DFT results

At the PET-MAD-S 1.6 (machine-learned potential) level, AlVC2 (R3m) shows an enthalpy of formation of 0.03 eV atom⁻¹.